Simulation summary

beta-W (uniaxially strained by +1% along [110], zero transverse strain) was studied in GFN1-xTB (tight binding), where its energy relative to the unstrained cell equals 2.138 meV/atom and its uniaxial stress, positive in tension equals 3.781 GPa.